## NiAs-type MgTe (space group P63/mmc)
HSE06 results
calculated energy gap: 1.51 eV
measured: MgTe (zincblende, F-43m): band gap = 3.4 eV (direct, low temperature)

## GaB4P4Sb (space group I-4)
MS0 results
volume: 14.2 Å3/atom

## Al2SSe2 (space group Cc), biaxial ε∥ = -2%, (010) plane
LDA results
E_strained − E_unstrained: 4.787 meV atom⁻¹
mean in-plane stress (negative in compression): -1.669 GPa

## Na2ScInI4Br2 (space group P-1)
PBEsol results
remark: without LO-TO splitting
top zone-centre optical mode: 226 cm-1

## MnAl (space group P4/mmm), at 10 GPa
r²SCAN results
remark: doubtful
lowest zone-center optical phonon frequency (negative if imaginary): 347.1 cm-1

## lead monotelluride (space group P63/mmc), -1.6% axial strain in the [11-20] direction
LDA results
E_strained − E_unstrained: 0.744 meV atom⁻¹
uniaxial stress σ (positive in tension): -0.514 GPa

## Be2Mg2SeTe3 (space group R3m)
optB86b-vdW results
hole effective mass (harmonic mean over directions): 0.448 mₑ

## Sn2Mg2S3Se (space group Pmm2)
HSE06 results
crystallographic density Dx: 3.309 g/cm³
mean NN distance: 2.575 Å
unit-cell edge length a: 4.191 Å
cell length b: 4.343 Å
unit-cell edge length c: 12.72 Å
mean distance d_avg of the 4 nearest atoms from the Sn site: 2.822 Å